Simulation summary

Calculations on C$_{13}$H$_{20}$BrNO$_4$ (P-1, #2) with r2SCAN+rVV10 yield a theoretical band gap of 3.65 eV.
Calculations on Ca1 Ga4 Sc3 (P4/mmm, #123) with r2SCAN meta-GGA yield a formation energy of -0.56 eV/atom.
Calculations on Pd5 Sn2 Sr1 (Immm, #71) with r2SCAN meta-GGA yield a plasma frequency of 3.98 eV, a rms Fermi velocity of 5.12 ×10⁵ m/s, a resistivity times mean free path of 17.6 ×10⁻¹⁶ Ω m², a lowest plasma frequency of 3.08 eV, a highest plasma frequency of 4.90 eV and a resistivity times mean free path along best axis of 12.5 ×10⁻¹⁶ Ω m².
Calculations on rock-salt indium arsenide with r2SCAN meta-GGA yield a shear modulus of 32.6 GPa, a Young's modulus of 85.1 GPa, a Poisson ratio of 0.30, a density of 6.86 g/cm³, a hydrostatic bulk modulus of 72.1 GPa and a universal anisotropy index of 1.0. Experimentally, it has a bulk modulus of 40.6 GPa (6-coordinate, high-pressure phase). Experimentally, InAs (F-43m) has a shear modulus of 28 GPa, a Young's modulus of 74 GPa, a Poisson's ratio of 0.3 and a density of 5.66 g/cm³ (given as specific gravity).
Calculations on HfTiZn2 (P4/mmm) with r2SCAN meta-GGA yield an interband ε2 (0.5 eV) of 47, an interband ε2 (0.75 eV) of 39, an interband ε2 (1 eV) of 31, an interband ε2 (1.25 eV) of 28, an interband ε2 (1.5 eV) of 32 and an interband ε2 (2 eV) of 23.
With r2SCAN+rVV10, we obtain for I6 K1 Li2 Y1 (R3, #146) a nearest neighbours (Li–I) of 2.92 Å, a nearest neighbours (Y–I) of 3.03 Å and a nearest neighbours (K–I) of 3.34 Å.
With r2SCAN meta-GGA, we obtain for Ba1 Ca2 Ge2 Zn2 (R-3m, #166) a field gradient Vzz (Ba) of -3.74 ×10²¹ V/m², a field gradient's asymmetry (Ba) of 0.00, a quadrupole coupling size (Ba) of 21.4 MHz, a highest NQR line (Ba) of 10.7 MHz, a field gradient Vzz (Ca) of 1.65 ×10²¹ V/m² and a field gradient's asymmetry (Ca) of 0.00.
With r2SCAN meta-GGA, we obtain for Y2TiInN (P4/mmm) a states at the Fermi level per eV per atom of its element (Y 4d) of 0.49, a states at the Fermi level per eV per atom of its element (Ti 3d) of 0.58, a states at the Fermi level per eV per atom of its element (In 5s) of 0.006, a states at the Fermi level per eV per atom of its element (In 5p) of 0.11 and a states at the Fermi level per eV per atom of its element (N 2p) of 0.018.